When the pre-abstraction complex for GaF3 + SiH3 → GaF2 + SiH3F (gas phase) (doublet) is calculated with PW6B95-D3(BJ)//ωB97X-D3(BJ) (remark: not checked against measurements), the ΔH(298 K) relative to separated reactants is -50.7 kJ/mol.
We ran HSE06 hybrid DFT on the P interstitial (P_i) in LiNbO3-type lithium tantalate (remark: a lower state may be missing; this method missed its lab check) and found that its highest stable charge q is 5 e and its lower end of the stable charge-state range is -3 e.
When an O atom (bonded to 4 In; 2.72 Å from the defect) at an O vacancy holding two H (charge +2; as one H on metal and a hydroxyl; the missing O was bonded to 4 In; nearest metals In at 2.1 Å, In at 2.5 Å, In at 2.8 Å, In at 2.9 Å and In at 3.5 Å) in In2O3 in the amorphous phase is calculated with r2SCAN meta-GGA (remark: not checked against measurements; a learned potential made the glass; without the cell's charged background, about 0.2 eV higher per unit of positive charge; with the core hole its sign may differ), the initial-state oxygen 1s core-electron binding energy minus its mean value in the film without defects is 0.54 eV and the defect-induced initial-state shift in the O 1s binding energy of the same atom is 0.38 eV.
When Ni on the Al site (Ni_Al) in Ni5Al3 [Cmmm] (site of multiplicity 2 and symmetry mmm, with the a axis shorter than b) is calculated with r2SCAN + dilute-defect thermodynamics with r2SCAN vibrations (remark: not checked against measurements), the lg c_d at thermal equilibrium, 400 °C, stoichiometric material, c_d per lattice site is -3.9, the log10 of the equilibrium defect concentration per lattice site at 400 °C with 0.2 at.% excess Al is -5.2 and the log10 of the equilibrium defect concentration per lattice site at 400 °C with 0.2 at.% excess Ni is -2.7.
We ran B3LYP-D4/C-PCM on transition state 3 in the aqueous-phase In–Sb scission of the InSb model cluster InCl2(H2O)-SbH2 by H3PO4 (3 further explicit waters, etchant at 1 mol/L, a path on which the metal first binds the new group; at this point: In-Sb breaks) and found that its In–Sb(leaving group) distance is 3.941 Å and its magnitude of the imaginary wavenumber is 58 cm^-1.
When the initial uptake of dichlorobis(cyclopentadienyl)hafnium after the inhibitor bis(dimethylamino)dimethylsilane (100 Pa; a layer with a one-molecule gap in each cell wherever it stays) on bare Cu(111) vs. a-HfO2 (6.7 OH/nm²) (precursor at 10 Pa) is calculated with transition-state theory on optB88-vdW//r2SCAN+rVV10 (no better than guessing on published processes) (remark: r2SCAN+rVV10 missed its lab check on sticking probabilities; first steps on ideal surfaces, not a film's selectivity; one patch of a glass that a learned potential made; the limits are for a further step that takes 1 s or no time; this approach missed its lab check on selectivity; uptake on Cu(111) may be too high; uptake on HfO2 is rough), the minimum log10 ratio of the uptake rate on Cu(111) to that on HfO2 at 150 °C is -9.2, the minimum log10 ratio of the uptake rate on Cu(111) to that on HfO2 at 250 °C is -10.7, the minimum log10 ratio of the uptake rate on Cu(111) to that on HfO2 at 350 °C is -5.9, the upper bound on log10 of the uptake-rate ratio, Cu(111) to HfO2, at 150 °C is 1.9, the upper bound on log10 of the uptake-rate ratio, Cu(111) to HfO2, at 250 °C is 1.4 and the upper bound on log10 of the uptake-rate ratio, Cu(111) to HfO2, at 350 °C is 1.0.
We ran RPBE ΔSCF on r2SCAN+rVV10 geometries on an I atom (bonded to 3 Cu of the surface; one of 3 alike) of reacted SiI4 (split into ISi (on Cu) and 3 × I (on Cu)) on bare Cu(111) surface (coverage 1.14 per nm²) (remark: not checked against measurements; other products may be lower) and found that its I 3d5/2 XPS chemical shift referenced to I bonded to Si in the free SiI4 molecule after addition of the adsorbate-free surface's work function is -2.41 eV.
When the jump of one matrix rhodium atom into an adjacent vacant rhodium site in rhodium silicide [P213] (2.89 Å jump with fractional vector -0.19, -0.31, 0.5) is calculated with RPBE (remark: not checked against measurements), the energy barrier E_b is 2.53 eV.
We ran CCSD(T) with measured sublimation enthalpies on the reaction Ru(C6H6)(chd)(g) + 2 H2(g) → Ru(s) + C6H6(g) + 3 C2H4(g) (chd: 1,3-cyclohexadiene) and found that its enthalpy change of the reaction at 298 K is -0.13 eV.
We ran ωB97M-V/C-PCM//B3LYP-D4 on the aqueous oxidation of the Ge-Si bond of Ge(OSiH3)3-SiH3 (a cluster model of SiGe under its native oxide) by peracetic acid (3 further explicit waters, etchant at 1 mol/L, multistep oxidation) (remark: this method missed its lab check; no saddle was found, so a constrained structure stands in for it) and found that its Gibbs free energy of the first transition state (Si-O bond formation) relative to the separated reactants at 25 °C is 43.5 kJ/mol.
We ran PBEsol on r2SCAN+rVV10 geometries on the short-circuited Au/KNbO3/Au heterostructure (tetragonal P4mm film, all layers (001)-oriented) (17 cation planes thick, ending in NbO2, fcc Au strained to fit the film, abrupt single-domain model) (remark: the same calculation in r2SCAN+rVV10 missed its lab check; sensitive to the k-mesh; carriers spilled into the film in r2SCAN+rVV10, so barriers and fields reflect a pinned band edge, not the interface; includes any change in the interface's bonding) and found that its electron barrier change ΔΦ_n upon polarization switching (away from the electrode minus toward it) is 0.04 eV.
We ran r2SCAN+rVV10 on wurtzite AlN with La on 25% of the cation sites, with the dopants filling adjacent basal planes in turn (stress-free, Al36La12N48 cell) (remark: this method missed its lab check; the cell is held, and may deform if free) and found that its high-frequency dielectric constant perpendicular to the c axis is 6.80 and its high-frequency dielectric constant parallel to the c axis is 5.63.
When a recoiling O atom in HfO2 (monoclinic baddeleyite structure, axes a < b < c, β = 99°, bonded to 4 Hf, 192-atom cell at 0 K, kicked along [1 0.07 0.37], 61° from pointing at a bonded neighbour, on a line that passes 0.9 Å from the O atom 2.8 Å ahead, one trajectory after a recoil of 27.1 eV) is calculated with r2SCAN molecular dynamics, the time of maximum potential energy is 19.2 fs, the distance of the primary knock-on atom (PKA) from its initial position when the potential energy is highest is 2.62 Å, the closest approach between any two hafnium atoms in the cell is 2.91 Å, the shortest Hf-O interatomic distance in the supercell during the trajectory is 1.48 Å and the closest approach between any two oxygen atoms in the cell is 1.22 Å.
When Cr_Mo defect in a free-standing 2H-MoTe2 monolayer is calculated with dielectric-dependent range-separated hybrid r2SCAN (remark: such values missed their lab check), the (+1/0) charge transition level above the VBM is 0.12 eV, the (+1/0) charge transition level below the CBM is 1.78 eV, the position of the +1/0 defect transition level relative to E_vac is -5.28 eV, the (0/-1) charge transition level above the VBM is 1.37 eV, the (0/-1) charge transition level below the CBM is 0.53 eV and the position of the 0/-1 defect transition level relative to E_vac is -4.03 eV.
When the aqueous cleavage of the B-O bond of [B(OH)3-OSiH3]⁻ (a cluster model of borosilicate glass) by water (helped by H3PO4) (3 further explicit waters, etchant at 1 mol/L, dissociative path) is calculated with ωB97M-V/C-PCM//B3LYP-D4 (remark: this method missed its lab check), the free energy of the pre-reaction complex with respect to the isolated reactants at 25 °C is -34.6 kJ/mol, the Gibbs energy of the first transition state relative to the separated reactants (B-O breaks and 2 H transfers, 25 °C) is -11.4 kJ/mol, the free energy of the bond-cleaved intermediate (no replacement group bound) with respect to the isolated reactants at 25 °C is -51.2 kJ/mol, the G_rel(TS2) at 25 °C (B–O bond making, isolated reactants = 0) is -8.2 kJ/mol and the product-complex free energy at 25 °C, referenced to the free reactants is -4.5 kJ/mol.
When orthorhombic antipolar HfO2 (space group No. 61, Pbca) containing uncompensated oxygen vacancies on 3.12% of the O sublattice (clamped to the polar phase's (001) plane at 0% biaxial strain, in its own lowest orientation, Hf32O62 cell) is calculated with r2SCAN+rVV10, the average effective coordination number of Hf is 6.6, the average bond length of Hf is 2.130 Å, the average effective coordination number of O is 3.4 and the average bond length of O is 2.128 Å.
When the isolated neutral Cu–In diatomic system (lowest electronic state found, head-on collision, by centre-of-mass energy) is calculated with scalar-relativistic Hartree-Fock (remark: not checked against measurements), the r_min(E = 1000 eV) is 0.621 Å and the r_min(E = 3000 eV) is 0.4497 Å.
When a C atom (in CH3O3S; bonded to 3 H and S) of reacted MeSO3H (split into CH3O3S (on Zr) and H (on O)) on hydroxylated m-ZrO2(-111) at a bridging OH coverage of 4.5 nm⁻² (coverage 0.75 per nm²) is calculated with r2SCAN ΔSCF on r2SCAN+rVV10 geometries (remark: its lab check passed, but had no case like this; other products may be lower), the carbon 1s ionisation energy referred to the adsorbate-free surface's vacuum level after calibration against a single measured line is 291.12 eV.
When gold [Fm-3m] is calculated with GGA-PBEsol, the unit-cell parameter a is 4.084 Å. Measurements on Au (Fm-3m) find a = 4.078 Å (fcc, 298 K).
We ran DD-RSH-CAM on a Gd dopant on a Si site (Gd_Si) in disilicon dinitride oxide [Cmc21] (remark: the host's gap may be too wide; this method missed its lab check; 4f levels left out) and found that its (+3/0) charge transition level above the VBM is 1.62 eV, its (+3/0) charge transition level below the CBM is 6.48 eV, its (0/-1) charge transition level above the VBM is 2.18 eV and its (0/-1) charge transition level below the CBM is 5.93 eV.
When the H interstitial next to substitutional Zn (H_i–Zn_Si) in diamond cubic silicon [Fd-3m] (charge -1, Cs symmetry, local vibrational mode: the highest of 2, mainly a stretch of Si-H) is calculated with r2SCAN meta-GGA (remark: rough, as the stretch pulls hard on its neighbours), the harmonic wavenumber is 2217 cm^-1, the harmonic vibrational frequency (64-site supercell, single k-point) is 2151 cm^-1, the harmonic LVM frequency ω after D-for-H substitution at the defect is 1586 cm^-1 and the harmonic vibrational frequency with silicon-30 substituted for silicon-28 at a site 1.50 Å from the defect's hydrogen atom is 2216 cm^-1.
We ran ωB97M-V without VV10//ωB97X-D3(BJ) on gaseous Nb(OH)3 (name: trihydroxoniobium) (remark: a ground state's spin is unsure) and found that its μ is 0.03 D.
We ran TASK on defect complex of Sn_Zn and H near the interface of amorphous Al2O3 on amorphous InGaZn4O7 (2.3 Å into the amorphous InGaZn4O7 from interface 1) (remark: one site in one model; shallow levels aren't counted) and found that its stable charge state at the VBM of amorphous InGaZn4O7 is 3 e and its q(E_F = E_CBM), a-InGaZn4O7 is 1 e.
We ran transition-state theory on r2SCAN+rVV10 on the reaction RuCp2 → Ru(C5H5)* + C5H5* (dissociative adsorption) on pristine Al(111) surface (1.10 nm² cell) (remark: this method missed its lab check on barriers; a higher saddle may lie on the way) and found that its log10 of the rate coefficient in s⁻¹ for crossing the barrier out of the adsorbed state at 100 °C is -2.9, its log10 of the rate coefficient in s⁻¹ for crossing the barrier out of the adsorbed state at 200 °C is 0.5, its log10 of the rate coefficient in s⁻¹ for crossing the barrier out of the adsorbed state at 300 °C is 2.7 and its log10 of the rate coefficient in s⁻¹ for crossing the barrier out of the adsorbed state at 400 °C is 4.3.